Simulation summary

Q: What does r2SCAN+rVV10 give for HfO2, tetragonal, S.G. P42/nmc, cation sites 12.5% La and 12.5% Nb (zero external stress, random alloy modelled by one Hf24La4Nb4O64 SQS) (remark: this method missed its lab check; the tetragonal cell is distorted, and is tetragonal only on average)?
A: The orientationally averaged static dielectric constant, clamped cell is 40.8, the lowest principal static κ at fixed strain is 24.7, the intermediate principal clamped static permittivity ε^S is 44.5 and the maximum principal value of the clamped static dielectric tensor (constant strain) is 53.1.

Task: estimate the rev-vdW-DF2 result for C in place of one Si atom 4.4 Å below the Si-terminated tetragonal WSi2(112) surface (remark: this method missed its lab check on pure metals).
Answer: ΔE for host + CH4(g) → host with C in place of one Si + 2 H2(g) + Si(s) 4.42 eV

Q: What does LAK on r2SCAN geometries give for an O atom (bonded to 2 In and 2 Zn; 2.89 Å from the defect) at interstitial H (charge -1; as H on metal; nearest metals Zn at 1.8 Å, In at 1.9 Å, Zn at 2.7 Å, Ga at 2.7 Å and In at 2.8 Å) in underdense amorphous InGaZnO4 of density 5.24 g/cm³ (remark: such values missed their lab check; a learned potential made the glass; usually not the lowest form at this charge; includes a lasting rearrangement of the glass)?
A: The C_Q(¹⁷O) is 2.08 MHz.

Q: What does PBE0-D3(BJ)//ωB97X-D3(BJ) give for the gas-phase dissociative ionization e⁻ + RhCl(CO)2 → Rh(CO)2 + Cl⁺ + 2 e⁻ (remark: not checked against measurements)?
A: The Eth (thermochemical, 0 K) is 16.65 eV.

Task: estimate the vdW-DF2 result for Sn(NMe2)4 adsorbed on bare Rh(111) (intact molecule, surface coverage 1.01 nm^-2) (remark: partly dissociated, with a bond stretched by over 18%; at best metastable, as a reacted form is lower in r2SCAN+rVV10).
Answer: shortest N-Rh bond length between adsorbate and surface 2.14 Å

Q: What does rev-vdW-DF2 give for the reaction cyclo[CH(Si)CHCHCHCH]* → (Cp)* + Si* on Si/Ti-terminated C54-TiSi2(131) (axes a < b < c) (remark: the saddle is mainly another motion than the bond's breaking)?
A: The stretched Si-C bond length in the TS geometry (bond breaking) is 2.02 Å, the TS imaginary mode frequency with a frozen slab (absolute value) is 38 cm⁻¹, the Bader charge on the adsorbate in the transition state (net) is -0.40 e and the E_ZPE(TS) − E_ZPE(IS) is 0.00 eV.

Task: estimate the r2SCAN+rVV10//rev-vdW-DF2 result for BH2OH/Ru(0001) (remark: the same calculation in rev-vdW-DF2 missed its lab check).
Answer: energy of adsorption (negative = exothermic) -2.51 eV and ΔEf (vs. BH3(g), H2O(g), H2(g)) -3.92 eV

Q: What does r2SCAN ΔSCF give for an O atom (neighbours Ga at 2.02 Å (which has 5 O), In at 2.17 Å (5 O), In at 2.19 Å (6 O), Ga at 2.27 Å (4 O); 2.37 Å from the defect) at an O vacancy (charge 0; the missing O was bonded to 3 In and 1 Ga; nearest metals Ga at 1.8 Å, In at 1.8 Å, In at 2.2 Å, In at 2.5 Å and Ga at 3.3 Å) in amorphous ternary oxide containing indium and gallium in a mole ratio of 1 to 1 (remark: not checked against measurements; a learned potential made the glass)?
A: The ΔEB(O 1s) with respect to the pristine-film O average is -0.03 eV.